{"compound": "CaCoAsH", "space_group": "P4/nmm", "system": "double counting: fixed, kelvin: 600", "method": "r2SCAN+DMFT at 600 K with a fixed double counting", "smaller of the magnetic-ion shares of the valence and conduction band edge states in DMFT, taken as 0 when no gap exists or a wide band sets it [%]": 0.00}
{"compound": "CaAgBi", "space_group": "P63mc", "method": "r²SCAN", "shear modulus μ [GPa]": 26, "Young's modulus [GPa]": 67}
{"compound": "(01-12)-oriented Mg2Sc2Ti2O9 surface", "space_group": "P-3c1", "method": "r2SCAN+U+rVV10", "E_vac − E_VBM [eV]": 5.70}
{"compound": "Sr8Pa3IrF44", "space_group": "P1", "method": "HSEsol", "magnetization M [μB per atom]": 0.00}
{"compound": "digallium trisulfide", "space_group": "C2/c", "experimental value": "Ga2S3 (Cc): formation enthalpy -122.8 kcal/mol (298 K)", "method": "r²SCAN", "formation energy from the elements [eV atom⁻¹]": -0.24}
{"compound": "BaMn2Ru4O11", "space_group": "C2/c", "system": "neutral O vacancy (VO)", "method": "r²SCAN", "vacancy-induced change in total magnetic moment [μ_B]": 0.00}
{"compound": "Pb2TmSbO6", "space_group": "C2/c", "method": "r²SCAN", "remark": "4f moments left out", "magnetization M [μB per atom]": 0.00}
{"compound": "(001)-oriented barium trisulfide surface", "space_group": "P-42_1m", "method": "r²SCAN", "surface energy per unit area [J/m2]": 0.40}